DFT results

orthorhombic GeAs2 [#55], nanosheet, 2 layers
functional: rVV10
electron effective mass: 0.13 mₑ